C3H9Br2N [P2_1/c]
functional: r2SCAN+rVV10
energy above hull: 92 meV/atom
cohesive energy: 3.73 eV/atom
density: 2.21 g/cm³

intermetallic Hf2Ir2Sn [P4/mbm]
functional: r²SCAN
electrons per atom (filled shells, Sn 5p): 2.8
band centre from the Fermi level (filled shells, Sn 5p): -3.59 eV